We ran r2SCAN's bands fitted to HSE06's (with spin-orbit coupling) on Al₂SiTe [I4̄2d] and found that its HSE06+SOC band gap of the bands used is 1.39 eV.